Computed values

GePN3 (P2_1) | DFT-r2SCAN | N 2p electron count per atom (filled states): 4.4 | DOS-weighted average of E − E_VBM over occupied N 2p states: -3.65 eV
Mo2Fe3Ge (R-3m) | DFT-r2SCAN | principal EFG component V_zz at the Ge site: -5.26 ×10²¹ V/m² | EFG asymmetry parameter η at the Ge site: 0.00 | Ge quadrupolar coupling magnitude: 24.9 MHz | position of the highest-frequency peak in the germanium NQR spectrum: 4.16 MHz